Calculated properties

Calculations on randomly distributed substitutional Sn on Si sites in Si2 Ti1 (space group Fddd, orthorhombic) (6.2 defects per 100 lattice sites, i.e. 9% of the Si sublattice) with PBEsol yield a density of states at the Fermi level of 0.39 states/(eV atom).

With r²SCAN, we obtain for an O atom (bonded to 3 In and 1 Ga; 2.80 Å from the defect) at an O vacancy holding one H (charge +1; as H on metal; the missing O was bonded to 1 Ga and 3 Zn; nearest metals Ga at 1.8 Å, Zn at 2.1 Å, Zn at 2.4 Å, Zn at 2.5 Å and In at 3.2 Å) in amorphous In-Ga-Zn oxide (In:Ga:Zn = 3:2:1) (remark: not checked against measurements; a learned potential made the glass; without the cell's charged background, about 0.2 eV higher per unit of positive charge; with the core hole its sign may differ) an initial-state contribution to the O 1s binding energy shift from the average over O atoms in the defect-free film of 0.09 eV and an initial-state ΔBE(O 1s) vs. the same atom without the defect of -0.20 eV.

Calculations on F on O's site next to La on Hf's site in HfSiO4 (space group I41/amd) (charge 0) with r²SCAN (remark: such values missed their lab check, which had only other elements; the frozen core may make Hf's shifts 10 to 20% too large) yield a ΔEB(Hf 4f) w.r.t. perfect bulk (initial-state approx., 1 atom, 3.0 Å from defect center) of 0.29 eV.

Calculations on the reaction GeH4(g) → GeH3* + H* (dissociative adsorption; GeH3 goes to the Al atom and H to the N atom) at two top atoms that face each other across a trough (bare Al and bare N) on clean AlN (10-10) facet (in-plane supercell area 1.23 nm²) with ωB97M-V//r²SCAN+rVV10 (remark: r2SCAN+rVV10 missed its lab check on barriers) yield a transition-state energy relative to the adsorbed state of 0.55 eV, a relative energy of the transition state (zero = separated reactants) of -0.02 eV and a ΔE‡_rev of 1.91 eV.

Calculations on O on C's site with added H near the interface of nitrided SiO2 on the polar faces of 4H-SiC (4H-SiC (0001) Si-face/SiO2 after nitridation, interface 1, 3.3 Å into the 4H-SiC) with TASK (remark: one site in one model; the same calculation in HSE06 missed its lab check) yield a defect level (+1/0) above EV of 4H-SiC of 2.66 eV and a defect level (0/-1) above EV of 4H-SiC of 2.71 eV.

With HSE06, we obtain for F interstitial near the amorphous HfO2/amorphous InGa3Zn2O8 interface (site in a-InGa3Zn2O8 at 5.4 Å from interface no. 1, bound to 1 Ga in the +1 state and to 2 Zn in the -1 state) (remark: one site in one model; the defect moves or rebonds away from this site) a M_tot (spin) for charge state +1 of 0.00 Bohr magnetons, a nearest-neighbor distance of the F atom, to Ga, charge state +1 of 2.047 angstrom and an IAO charge of the F atom, charge state +1 of -0.61 e.

Calculations on tetragonal (P42/nmc) Hf0.75Zr0.25O2 with Ga on 12.5% of the cation sites and compensating vacancies on 3.12% of the O sites (stress-free, one quasi-random Hf21Zr7Ga4O62 cell) with PBEsol (remark: not checked against measurements; the tetragonal cell is distorted, and is tetragonal only on average) yield a pseudocubic lattice parameter, shortest axis of 5.032 angstrom, an intermediate-length cell edge in the pseudocubic setting of 5.075 angstrom and a longest cell edge in the pseudocubic setting of 5.116 angstrom.

With r²SCAN, we obtain for an O atom (bonded to 2 Ga and 1 Zn; 3.48 Å from the defect) at interstitial H (charge +1; as a hydroxyl; nearest metals Ga at 2.3 Å, Ga at 2.6 Å, In at 2.7 Å, Zn at 3.0 Å and Ga at 3.2 Å) in amorphous mixed oxide of indium, gallium and zinc in the atomic proportions 1:4:1 (remark: not checked against measurements; a learned potential made the glass; without the cell's charged background, about 0.2 eV higher per unit of positive charge; with the core hole its sign may differ) an initial-state contribution to the O 1s binding energy shift from the average over O atoms in the defect-free film of -0.34 eV and an initial-state ΔBE(O 1s) vs. the same atom without the defect of 0.04 eV.

Calculations on Zr substitution for Al at the (101)[010] symmetric tilt GB in CuAl2 (θ phase) (substitutional at the most compressed Al site, one solute per 0.92 nm²) with r²SCAN (remark: not checked against measurements; a lower structure of the clean boundary exists) yield an impurity segregation energy with respect to a substitutional lattice site in bulk CuAl2 (negative if bound) of 0.99 eV.

With r²SCAN+rVV10, we obtain for a single H adatom on bare α-quartz SiO2(0001), closed by siloxane bridges (remark: this method missed its lab check on barriers) an Ed (hopping, easiest direction) of 0.010 eV.

With rev-vdW-DF2, we obtain for a COD overlayer on Ir(100) (1.19 nm² cell, cod: 1,5-cyclooctadiene) a surface work function at 0.8 adsorbates/nm² of 4.75 eV, a layer-averaged Bader charge of the adsorbates at a surface density of 0.8 nm⁻² of -0.12 e, a surface work function at 1.7 adsorbates/nm² of 4.20 eV, a layer-averaged Bader charge of the adsorbates at a surface density of 1.7 nm⁻² of -0.23 e, a surface work function at 3.4 adsorbates/nm² of 4.44 eV and a layer-averaged Bader charge of the adsorbates at a surface density of 3.4 nm⁻² of -0.15 e.

Calculations on a Ga atom (bonded to 4 O; 2.50 Å from the defect) at interstitial H (charge -1; as a hydroxyl; nearest metals Ga at 2.4 Å, Ga at 2.4 Å, Ga at 2.5 Å, In at 2.6 Å and Ga at 3.1 Å) in a-In-Ga-O (cation ratio In:Ga = 1:2) with r²SCAN (remark: not checked against measurements; a learned potential made the glass; metals trap two of the electrons, and in HSE06 such forms are almost never as stable as charge +1; includes a lasting rearrangement of the glass; without the cell's charged background, about 0.2 eV higher per unit of positive charge; with the core hole its sign may differ) yield an initial-state contribution to the Ga 1s binding energy shift from the average over Ga atoms in the defect-free film of 0.04 eV and an initial-state ΔBE(Ga 1s) vs. the same atom without the defect of 0.20 eV.

With r²SCAN, we obtain for an O atom (bonded to 4 Zn; 3.42 Å from the defect) at interstitial H (charge -1; as H on metal; nearest metals Zn at 1.7 Å, Zn at 1.8 Å, Zn at 2.8 Å, Zn at 3.3 Å and Zn at 3.4 Å) in a-Ga-Zn-O (cation ratio Ga:Zn = 1:5) (remark: such values missed their lab check; a learned potential made the glass; usually not the lowest form at this charge) a ¹⁷O NMR quadrupolar coupling parameter C_Q of -2.79 MHz and an EFG tensor asymmetry of 0.27.

Calculations on Hf(OEt)4 adsorbed on hydroxylated anatase TiO2(001), with 4.7 terminal OH per nm² (not dissociated, surface concentration 0.39E14 cm-2) with rev-vdW-DF2//r²SCAN+rVV10 (remark: not checked against measurements; the real surface's reconstruction is left out; counts from the monomer, though the vapour can be largely dimers) yield an E_slab+ads − E_slab − E_ads,free of -2.22 eV.

Calculations on the etch step (*NH)2(*O)Si(OH) + HCl(g) → (*NH)2(*O)SiCl + H2O(g) (HCl replacing OH) on amorphous Si2N2O terminated with 1.7 NH2, 3.4 OH and 3.4 NH groups per nm² (Si site with initial bond lengths Si-O 1.62, 1.66 Å and Si-N 1.70, 1.73 Å, breaking the 1.62 Å bond, 1.18 nm² cell) with transition-state theory on RPBE//r²SCAN+rVV10 (remark: r2SCAN+rVV10 missed its lab check on barriers; its edge-sharing tetrahedra may be unusually reactive; one patch of a glass that a learned potential made; one site of one small amorphous model; the surface is metastable, as it has a lower form) yield a log10 of the rate of passage through the TS in s⁻¹ per free site from the gas-phase reactant at 1 Torr and 250 °C of -11.7 and a log10 of the rate of passage through the TS in s⁻¹ per free site from the gas-phase reactant at 1 Torr and 600 °C of -5.8.

Calculations on a V_O–2H complex near the a-SiO2/β-Ga2O3(-201) interface (1.0 Å on the β-Ga2O3 side of interface 1) with HSE06 (remark: one site in one model; not checked against measurements) yield a passivation energy gain relative to 2 free H atoms (positive = bound), for charge +1 both with and without the added atoms of 5.75 eV, a passivation energy gain relative to 2 free H atoms (positive = bound), for charge 0 both with and without the added atoms of 4.62 eV and a binding energy (positive if bound) relative to 2 free H atoms (Fermi level at the CBM of β-Ga2O3) of 4.62 eV.

With r²SCAN+rVV10, we obtain for the reaction Zr* + 2 Zn(CH3)2(g) → [2 Zn in Zr's place]* + Zr(CH3)4(g) at a top Zr atom (originally bonded to 6 O) on clean monoclinic ZrO2(-111) surface (1.33 nm² slab cell) (remark: not checked against measurements) a reaction energy of the conversion of 4.70 eV.

Calculations on CH3CH(CH3)NCHCH3 on Al-terminated NiAl(100) with RPBE//rev-vdW-DF2 (remark: the same calculation in rev-vdW-DF2 missed its lab check) yield a chemisorption or physisorption energy (negative if bound) of -1.11 eV and a reaction energy to form it from the gases CH4, NH3 and H2 of 4.12 eV.

Calculations on a bilayer of BiTeBr (Te-Bi-Br from the bottom) on BiTeBr (Br-Bi-Te from the bottom) in AcB CbA stacking (registry given bottom first, anions in caps) with rev-vdW-DF2 (remark: not checked against measurements; sensitive to the choice of valence shells) yield a van der Waals gap (distance between facing atomic planes) of 3.250 angstrom.

Calculations on an O atom (bonded to 2 Ga and 1 Zn; 3.90 Å from the defect) at interstitial H (charge -1; as a hydroxyl; nearest metals Zn at 2.4 Å, Ga at 2.4 Å, Ga at 2.6 Å, Ga at 2.8 Å and Zn at 3.1 Å) in amorphous mixed oxide of indium, gallium and zinc in the atomic proportions 1:3:6 with LAK on r²SCAN geometries (remark: such values missed their lab check; a learned potential made the glass; metals trap two of the electrons, and in HSE06 such forms are almost never as stable as charge +1) yield a ¹⁷O NMR quadrupolar coupling parameter C_Q of 4.89 MHz.

Calculations on a Ga atom (with a share of the trapped electrons; neighbours O at 1.94, 1.94 and 2.23 Å; H at 1.76 Å; nearest metal Ga at 2.50 Å; 1.74 Å from the defect) at an O vacancy with one H 3.0 Å away (charge -1; as H on metal; the missing O was bonded to 2 Ga and 2 Zn; the metals nearest to the vacant site are Ga at 1.1 Å, Ga at 1.7 Å, Zn at 2.5 Å, Ga at 3.2 Å and Zn at 3.4 Å) in a-Ga-Zn-O (cation ratio Ga:Zn = 2:1) with r²SCAN (remark: such values missed their lab check; a learned potential made the glass; metals trap two of the electrons; includes a lasting rearrangement of the glass; the sign means little, as η is near 1) yield a ⁷¹Ga quadrupolar coupling constant C_Q of -17.5 MHz and an EFG tensor asymmetry of 0.91.

With DD-r²SCAN, we obtain for the Na_Ga defect in As1 Ga1 (most stable configuration of each charge state) a lowest eigenvalue of the elastic dipole tensor in charge state -1, with the Fermi level at the VBM (positive for lattice expansion) of 4.3 eV, a second-largest principal value of the elastic dipole tensor Pij at q = -1 with the Fermi level at the valence band edge (positive sign for expansion) of 7.0 eV and a largest eigenvalue of the defect force-dipole tensor at charge -1, with the Fermi level at the valence band edge (positive when the defect expands the lattice) of 7.0 eV.

With r²SCAN, we obtain for K on Si's site in Ti3SiC2 (space group P63/mmc) a net Bader charge of potassium of 0.45 e, a local magnetic moment on K of 0 Bohr magnetons, a trace of the relaxation volume tensor of 11.4 Å³, a nearest K–Ti separation of 2.83 angstrom, a nearest K–Si separation of 3.12 angstrom and a nearest K–C separation of 3.59 angstrom.

With RPBE on rescaled rev-vdW-DF2 geometries, we obtain for a single Nb-for-Mo substitution 2.3 Å deep in the Mo/Si-terminated (110) slab of tetragonal MoSi2 (remark: the same calculation in rev-vdW-DF2 missed its lab check on pure metals) an E_f(Nb_Mo) with respect to solid Nb and Mo of 0.19 eV and an energy of segregation from the corresponding site 4.6 Å deep to this site (negative if favorable) of -0.01 eV.

Calculations on the Al primary knock-on atom (PKA) in Al1 F3 (α-AlF3, 6 F neighbours, 176-atom supercell at 0 K, PKA direction [-0.73 1 -0.27 0.68], 43° from the closest bond direction, impact parameter 0.8 Å with the F atom 3.6 Å ahead, single trajectory at E_PKA = 29.7 eV) with r²SCAN molecular dynamics yield a PKA displacement at t = 36.16 fs of 2.89 angstrom, a PKA displacement at t = 53.35 fs of 3.51 angstrom, a PKA displacement at t = 80.09 fs of 3.27 angstrom, a PKA displacement at t = 123.17 fs of 2.64 angstrom, a PKA displacement at t = 181.71 fs of 2.13 angstrom and a PKA displacement at t = 272.7 fs of 1.81 angstrom.

With HSE06, we obtain for an O vacancy with added N near the interface of amorphous Al2O3 on amorphous InGaZnO4 (6.6 Å into the amorphous InGaZnO4 from interface 2) (remark: one site in one model; a metastable level; includes a wider rearrangement of the stack; this method missed its lab check) an ε(0/-1) − E_VBM, a-InGaZnO4 of 1.01 eV.

With r²SCAN+rVV10, we obtain for the reaction N-H* + Ni(iPr-amd)2 → N-Ni(iPr-amd)* + HiPr-amd (first ligand exchange; iPr-amd = N,N'-diisopropylacetamidinato) on β-phase Si3N4(0001) with surface group densities of 6.0 nm⁻² (NH2) and 6.0 nm⁻² (NH) (in-plane supercell area 1.50 nm²) a formed Ni-N bond length in the final state (FS) of 1.92 angstrom.

Calculations on a Ge_Si-Pt_Si pair in Si (spin-polarized, total moment 0 μB at charge state +2 and 1 μB at charge state +1) with HSE06 (remark: the pair isn't bound at some charges; such values missed their lab check) yield an energy released on relaxing charge state +2 from the equilibrium geometry of charge state +1 to its own of 0.13 eV, a Huang–Rhys factor on the q = +2 potential energy surface, starting from the q = +1 structure of 8.9, an effective harmonic phonon energy of the q = +2 potential energy curve in the +2/+1 configuration coordinate diagram of 15 meV, an energy released on relaxing charge state +1 from the equilibrium geometry of charge state +2 to its own of 0.14 eV, a Huang–Rhys factor on the q = +1 potential energy surface, starting from the q = +2 structure of 9.5 and an effective harmonic phonon energy of the q = +1 potential energy curve in the +2/+1 configuration coordinate diagram of 15 meV.

Calculations on Zn on Al's site next to Zn on Al's site in α-Al2O3 (space group R-3c) (charge 0, spin 1, about Ci symmetry, nucleus: O with 3 Al at 1.83 to 1.94 Å and 1 Zn at 1.91 Å, 3.01 Å from the atom with the most spin, mean of 2 alike) with PBEsol on HSE06 geometries (remark: HSE06, which gave the structure, may spread the hole too far) yield an isotropic hyperfine interaction with the oxygen-17 nucleus of -3.75 MHz, an anisotropic ¹⁷O hyperfine coupling constant b (A∥ = a + 2b) of -5.63 MHz, an eQV_zz/h at the ¹⁷O nucleus of 2.55 MHz and a net unpaired spin inside the atomic Voronoi polyhedron of 0.067 electrons.

With RPBE//rev-vdW-DF2, we obtain for the reaction Rh(Me-amd)(CO)2* → Rh(Me-amd)(CO)* + CO* on Rh(111) precovered with 11.4 Al per nm² (1.57 nm² cell, Me-amd: N,N'-dimethylacetamidinate) (remark: the layer has a lower arrangement that the search missed; the barrier may be far too high, as the path may not begin at the reactant's lowest pose; the surface itself rearranges; the search may have missed a lower arrangement of the layer; only an estimate, as no saddle converged) an apparent activation energy relative to the gas-phase reactant of -1.03 eV.

Calculations on vacancy-compensated Be-doped Pca2₁ ZrO2, Be on 3.12% of cation sites and vacancies on 1.56% of O sites (0% biaxial strain relative to the polar phase's (111) plane, lowest-energy orientation for this phase, one Zr31BeO63 SQS cell) with r²SCAN+rVV10 yield an average Bader charge per Be atom of 1.76 e, an average Bader charge per Zr atom of 2.69 e and an average Bader charge per O atom of -1.35 e.

Calculations on interstitial O near the interface of SiO2 on Si(001) (2.8 Å into the Si from interface 1, bonded to 2 Si at charge 0) with TASK (remark: one site in one model; shallow levels aren't counted) yield a charge state of lowest formation energy over the whole Si band gap of 0.00 e.